Mg$_2$PbO$_3$ in Immm
functional: DFT-HSE06
density: 6.756 g/cm³
mean distance to the nearest neighbour: 2.129 Å
lattice constant a: 3.418 Å
lattice constant b: 4.129 Å
lattice constant c: 10.58 Å
mean distance from the Pb site to its 8 nearest neighbours: 2.725 Å

Ga$_2$Al$_2$Sc$_3$N$_7$ in R3m
functional: DFT-HSE06
density: 5.111 g/cm³
mean distance to the nearest neighbour: 2.125 Å
lattice constant a: 3.050 Å
lattice constant c: 51.58 Å
mean distance from the Al site to its 6 nearest neighbours: 2.092 Å

C$_{10}$H$_{12}$As$_2$ in P$\bar{1}$
functional: r2SCAN+D3(BJ)
density: 1.836 g/cm³
mean distance to the nearest neighbour: 1.195 Å
lattice constant a: 7.375 Å
lattice constant c: 9.897 Å
mean distance from the As site to its first shell of neighbours: 1.740 Å

In$_2$CN$_2$O$_2$ in P$\bar{3}$m1
functional: DFT-PBEsol
density: 5.732 g/cm³
mean distance to the nearest neighbour: 1.738 Å
lattice constant a: 3.499 Å
lattice constant c: 8.241 Å
mean distance from the In site to its 7 nearest neighbours: 2.296 Å